According to r²SCAN+rVV10, the (110) Ba4P2O surface in Cmce (terminated by Ba over Ba and P) has a specific surface energy of 0.75 J/m².

At the r2SCAN meta-GGA level, the (101) LaPd4In2 surface in I4/mmm (terminated by 2 Pd over In) shows a specific surface energy of 1.08 J/m².